TaHf<sub>2</sub>Se<sub>3</sub>Te<sub>3</sub> in Cm, two-dimensional (2D) nanosheet, 1 layer by r2SCAN+D3(BJ) -> density of states within about 0.2 eV of the Fermi level 0.370 states/eV per atom
Ga<sub>6</sub>PdRu<sub>5</sub>(001) surface in Immm, 12.7 Å film by HSE12s -> density of states within about 0.2 eV of the Fermi level 0.410 states/eV per atom
Al<sub>3</sub>Au<sub>2</sub>RhZrHf<sub>2</sub>(010) surface in Amm2, 11.6 Å film by HSE -> density of states within about 0.2 eV of the Fermi level 0.377 states/eV per atom
In<sub>3</sub>ZrHf<sub>2</sub>(010) surface in Cmmm, 6.6 Å film by r²SCAN -> density of states within about 0.2 eV of the Fermi level 0.999 states/eV per atom